DFT results

crystal  space group  system  method  remark  result  measured
ordered PbZr0.5Ti0.5O3  Imm2, #44  under +0.75% shear between [001] and [010]  HSE03  -  calculated bandgap 3.58 eV  -
Ba2O6SiTi  Fm-3m, #225  -  rigid-ion Morse (force field)  without LO-TO splitting  top zone-centre optical mode 775 cm-1  -
C3N3Ta4Ti2  P-62m, #189  -  PBEsol  -  formation energy -0.83 eV per atom  -
wurtzite silver bromide  -  -  GFN1-xTB (tight binding)  -  bulk modulus K 37 GPa  AgBr (Fm-3m): bulk modulus = 40.5 GPa
Ni-Cu compound NiCu  Cmmm, #65  12 GPa  PBE  -  cell parameter a 2.577 Å; b lattice parameter 4.069 Å; cell length c 4.083 Å; density 9.483 g cm⁻³; mean NN distance 2.408 Å; shortest Ni–neighbor distance in the first coordination shell 2.408 Å  -
BaPbTi2O6 (barium lead titanium oxide)  Imm2, #44  -1.5% isotropic strain within the (001) plane  PBE  -  atomic volume 13.0 Å³/atom  -
C2MoSi  P3m1, #156  -1.5% uniaxial strain parallel to [0001]  PBEsol  without LO-TO splitting  top zone-centre optical mode 783 cm-1  -
silver bifluoride (AgHF2)  R-3m, #166  -  r2SCAN  -  static relative permittivity 10.4  -